First-principles data

At the HSE06-D3(BJ)//r²SCAN+rVV10 level, an inhibitor layer of butylamine (bound by BuNH2 + OH* → C4H10N* + H2O) on amorphous HfO2 with 6.7 OH per nm² (1.19 nm² cell) (remark: r2SCAN+rVV10 missed its lab check on layers' densities and losses; one patch of a glass that a learned potential made; the full layer is unfavourable at 200 °C and 100 Pa) shows a saturation uptake per unit area, until sites run out or further molecules gain over 0.5 eV less than the first of 4.2 molecules per nm².

According to r²SCAN+rVV10, an inhibitor layer of butyltrihydroxysilane (bound by Si(nBu)(OH)3 + H* → SiC4H11O2* + H2O) on non-crystalline SiO2 with 4.1 surface OH groups per square nanometer (surface cell area 1.45 nm²) (remark: this method missed its lab check on layers' densities and losses; one patch of a glass that a learned potential made; the slab has a lower form) has a saturation uptake per unit area, until sites run out or further molecules gain over 0.5 eV less than the first of 2.8 molecules per nm².

At the optB88-vdW//r²SCAN+rVV10 level, an inhibitor layer of butylphosphonic acid (bound by BuPO3H2 → PC4H10O3* + ½ H2) on Mo (110), bare (surface cell area 1.54 nm²) (remark: r2SCAN+rVV10 missed its lab check on layers' densities and losses; its electronic state is in doubt) shows a saturation uptake per unit area, until sites run out or further molecules gain over 2.0 eV less than the first of 5.9 molecules per nm².

According to RPBE//r²SCAN+rVV10, an inhibitor layer of methoxytrimethylsilane (bound by SiMe3(OMe) → SiC4H11O* + ½ H2) on Cu (111), bare (surface cell area 1.48 nm²) (remark: r2SCAN+rVV10 missed its lab check on layers' densities and losses; the full layer is bonded otherwise than a lone molecule; the full layer is unfavourable at 200 °C and 100 Pa; this layer may not form) has a saturation uptake per unit area, until sites run out or further molecules gain over 0.5 eV less than the first of 2.7 molecules per nm².